- K8(H6TeO6)(P8O24)·2H2O [P-1]: r2SCAN shifted to the HSE06 gap static index of refraction (electronic only) 1.52, electronic part of the relative permittivity (ε$_{el}$) 2.32, real refractive index (589 nm) 1.53, Δn(λ → ∞) 0.032, birefringence at 589 nm 0.032, Abbe value 78
- monoclinic Rb$_2$HoYSe$_4$ [P2/m]: r2SCAN+rVV10 shifted to the HSE06 gap static index of refraction (electronic only) 2.26, electronic part of the relative permittivity (ε$_{el}$) 5.11, real refractive index (589 nm) 2.40, Δn(λ → ∞) 0.099, birefringence at 589 nm 0.137, optical absorption edge at 1 μm⁻¹ (direct transitions only) 3.52 eV
- monoclinic RhPTe [P2$_1$/c]: r2SCAN shifted to the HSE06 gap static index of refraction (electronic only) 4.41, electronic part of the relative permittivity (ε$_{el}$) 19.5, real refractive index (589 nm) 5.02, Δn(λ → ∞) 0.323, birefringence at 589 nm 0.813, optical absorption edge at 1 μm⁻¹ (direct transitions only) 1.07 eV
- orthorhombic Rb$_2$CdCl$_3$F [Immm]: r2SCAN+rVV10 shifted to the HSE06 gap static index of refraction (electronic only) 1.64, electronic part of the relative permittivity (ε$_{el}$) 2.67, real refractive index (589 nm) 1.66, Δn(λ → ∞) 0.052, birefringence at 589 nm 0.056, Abbe value 46
- La4AsN2Te2 [C2/m]: r2SCAN+rVV10 shifted to the HSE06 gap static index of refraction (electronic only) 3.26, electronic part of the relative permittivity (ε$_{el}$) 10.6, real refractive index (589 nm) 2.69, Δn(λ → ∞) 0.678, birefringence at 589 nm 0.664, optical absorption edge at 1 μm⁻¹ (direct transitions only) 0.82 eV
- YMn2S4 [P-1]: r2SCAN shifted to the HSE06 gap static index of refraction (electronic only) 2.75, electronic part of the relative permittivity (ε$_{el}$) 7.54, real refractive index (589 nm) 2.81, Δn(λ → ∞) 0.323, birefringence at 589 nm 0.419, optical absorption edge at 1 μm⁻¹ (direct transitions only) 1.36 eV
- triclinic ScAlV$_2$O$_6$ [P1]: r2SCAN+U shifted to the HSE06 gap static index of refraction (electronic only) 2.12, electronic part of the relative permittivity (ε$_{el}$) 4.50, real refractive index (589 nm) 2.23, Δn(λ → ∞) 0.085, birefringence at 589 nm 0.128, optical absorption edge at 1 μm⁻¹ (direct transitions only) 2.64 eV
- orthorhombic LiHgOCl [Pmma]: r2SCAN+rVV10 shifted to the HSE06 gap static index of refraction (electronic only) 1.96, electronic part of the relative permittivity (ε$_{el}$) 3.84, real refractive index (589 nm) 2.01, Δn(λ → ∞) 0.175, birefringence at 589 nm 0.194, Abbe value 24
- KScGeCl6 [P-31c]: r2SCAN+rVV10 shifted to the HSE06 gap static index of refraction (electronic only) 1.85, electronic part of the relative permittivity (ε$_{el}$) 3.42, real refractive index (589 nm) 1.90, Δn(λ → ∞) 0.077, birefringence at 589 nm 0.097, Abbe value 21
- Nd2US5 [Pnma]: r2SCAN shifted to the HSE06 gap static index of refraction (electronic only) 2.69, electronic part of the relative permittivity (ε$_{el}$) 7.22, real refractive index (589 nm) 2.95, Δn(λ → ∞) 0.147, birefringence at 589 nm 0.121, optical absorption edge at 1 μm⁻¹ (direct transitions only) 1.71 eV
- tetragonal CaRuO$_4$ [I4$_1$/amd]: r2SCAN shifted to the HSE06 gap static index of refraction (electronic only) 2.11, electronic part of the relative permittivity (ε$_{el}$) 4.47, real refractive index (589 nm) 2.27, Δn(λ → ∞) 0.182, birefringence at 589 nm 0.194, optical absorption edge at 1 μm⁻¹ (direct transitions only) 2.65 eV
- NaCO2Cl [C2/m, No. 12]: r2SCAN shifted to the HSE06 gap static index of refraction (electronic only) 1.52, electronic part of the relative permittivity (ε$_{el}$) 2.30, real refractive index (589 nm) 1.53, Δn(λ → ∞) 0.223, birefringence at 589 nm 0.231, Abbe value 52
- monoclinic calcium sulfite (CaSO$_3$) [P2$_1$/m]: r2SCAN shifted to the HSE06 gap static index of refraction (electronic only) 1.78, electronic part of the relative permittivity (ε$_{el}$) 3.18, real refractive index (589 nm) 1.80, Δn(λ → ∞) 0.110, birefringence at 589 nm 0.116, Abbe value 51
- hexagonal Cs$_6$CaS$_4$ [P6$_3$mc]: r2SCAN+rVV10 shifted to the HSE06 gap static index of refraction (electronic only) 1.89, electronic part of the relative permittivity (ε$_{el}$) 3.57, real refractive index (589 nm) 1.96, Δn(λ → ∞) 0.006, birefringence at 589 nm 0.011, Abbe value 16
- hexagonal Ce$_3$MnGaS$_7$ [P6$_3$]: r2SCAN shifted to the HSE06 gap static index of refraction (electronic only) 2.38, electronic part of the relative permittivity (ε$_{el}$) 5.69, real refractive index (589 nm) 2.48, Δn(λ → ∞) 0.009, birefringence at 589 nm 0.011, Abbe value 18
- tetragonal Sc$_2$MoO$_6$ [P4$_2$/mnm]: r2SCAN shifted to the HSE06 gap static index of refraction (electronic only) 2.34, electronic part of the relative permittivity (ε$_{el}$) 5.50, real refractive index (589 nm) 2.47, Δn(λ → ∞) 0.084, birefringence at 589 nm 0.078, Abbe value 13